Computed values

compound; space group; functional; result
stibioclaudetite (SbAsO3); -; r2SCAN+D4; "lowest optical vibration at Γ 36 cm⁻¹; highest vibration at Γ, with the longitudinal shift 814 cm⁻¹; least principal static permittivity 7.12"
BiSI; Pmmn; r2SCAN+rVV10; "lowest optical vibration at Γ 7 cm⁻¹; highest vibration at Γ, with the longitudinal shift 262 cm⁻¹; mean frequency of the polar vibrations 7 cm⁻¹"
TaB2PO8; R3; r2SCAN+rVV10; "lowest optical vibration at Γ 68 cm⁻¹; highest vibration at Γ, with the longitudinal shift 1217 cm⁻¹"
Ca2MgP2; Pnma; r2SCAN+rVV10; "lowest optical vibration at Γ 62 cm⁻¹; highest vibration at Γ, with the longitudinal shift 411 cm⁻¹"